DFT results

formula, system, theory, remark, "change in ionization potential relative to the bare film (from the bulk VBM, averaged over both surfaces) [eV]"
a free-standing (111) film of 5 cation layers cut from non-polar orthorhombic (Pbcn) ZrO2, "indexed on a 5.0 × 5.6 × 5.2 Å cell, with 1 HF taken up on each face per 48 Å² cell", one-shot HSE06 on r²SCAN+rVV10 orbitals and geometries, not checked against measurements; the Pbcn crystal isn't quite a minimum; it may have no barrier to the lower form; sensitive to the arrangement of H; only metastable, 0.40
T-phase (P42/nmc) HfO₂ (110) film with 2 layers of metal ions and vacuum on both sides, "planes indexed using lattice constants 3.6, 3.6, 5.2 Å, after adsorption of 2 H₂O on each face of the 26 Å² cell", one-shot HSE06 on r²SCAN+rVV10 orbitals and geometries, not checked against measurements; the bare film was held to its symmetry; sensitive to the arrangement of H, -1.89
"freestanding (101)-oriented Hf₀.₅Zr₀.₅O₂ thin film 4 cation layers thick, cut from the ferroelectric orthorhombic Pca2_1 phase", "c-axis polarization, alternating hafnium and zirconium planes, uptake of 3 H₂O per face, negative face gaining 1 H⁺ from the positive face, both per 37 Å² cell", one-shot HSE06 on r²SCAN+rVV10 orbitals and geometries, not checked against measurements; sensitive to the arrangement of H, -0.15